Calculated properties

Within r2SCAN+U, Ba5VMo4O20 (P-1, triclinic) (element: O) is found to have an energy of a vacancy of O in a face of -1.50 eV.
Within r2SCAN+rVV10, Y5GaS4 (Cmcm) is found to have a shear modulus of 48 GPa and a Young's modulus of 122 GPa.
Ac2FeAlO6 (Fm-3m) was studied in DFT-HSE06, where its theoretical least direct gap equals 3.58 eV, its density equals 8.80 g/cm³ and its energy above competing phases equals 15 meV/atom.
Within DFT-HSE06, BiAlO3 (P21/c, monoclinic) is found to have a theoretical least direct gap of 4.07 eV.
Si3C2 (Pnna) was studied in DFT-r2SCAN, where its static permittivity that screens a point charge equals 10.9.
TlAg14In6Ga7O28 (P-3, trigonal) was studied in r2SCANh, where its density equals 7.43 g/cm³.
Within HSEsol, AgPb2Nb3O10 (Imm2) is found to have a density of 7.36 g/cm³.
Rb2Li2Cu2SeS2 (I-4m2, tetragonal) was studied in rev-vdW-DF2, where its net magnetic moment equals 0.00 μB/atom.